Computed values

Compound & System & Method & Bond length averaged over the stretching bonds [angstrom] & Cartesian spring constant between the bonded atoms along the internuclear axis [eV/Å²] & Assigned motion's contribution to the vibrational band [%] \\
\hline
α-cristobalite SiO2(101) with 4.9 single silanols per nm² & band of the Si-O stretch of OH bonded to Si (mixed with the motion of the slab's own bonds; the lower in wavenumber of 2 such; one mode per cell) at the reacting site before the step O-HfCl3* + H2O2 → O-HfCl2(OOH)* + HCl (earlier: HfCl4 binds at O-H and loses Cl as HCl), 1.6 nm² cell & r2SCAN+rVV10 & 1.634 & 25.3 & 73 \\